The point defect Nb_In in chalcopyrite CuInS2 (I-42d) (1 in 8) was studied in PET-OMat-S (machine-learned potential), where its substitutional energy equals 0.59 eV.
Within PET-MAD-S 1.6 (machine-learned potential), the point defect Be_Pt in delafossite PtCoO2 (1 in 7) is found to have a substitutional energy of -0.95 eV.
Within LDA, the point defect As_S in ordered MgS0.25Te0.75 (Pmm2) (1 in 4) (remark: doubtful: it includes the strain energy of another functional's geometry) is found to have a substitutional energy of 2.93 eV.
Within MS-B86bl, the point defect Ga_Sn in orthorhombic Pd2Sn (1 in 8) (remark: doubtful: it includes the strain energy of another functional's geometry) is found to have a substitutional energy of -0.24 eV.
The point defect Au_Zn (site 1 of 4) in Cd2Zn4S3Se3 (Pm) (1 in 8) was studied in r²SCAN, where its substitutional energy equals 2.66 eV.
Within PET-OMat-S+D3(BJ) (machine-learned potential), Ag substituting for Zr in ZrS3 (P21/m) (1 in 8) is found to have a substitutional energy of 6.97 eV.
The point defect Re_Nb in Cr3Si-type Nb3Al (1 in 24) was studied in PET-OMat-S (machine-learned potential), where its substitutional energy equals -0.45 eV.
Within PET-OMat-S (machine-learned potential), Li substituting for Au in AuIn2 (Fm-3m) (1 in 8) is found to have a substitutional energy of 0.54 eV.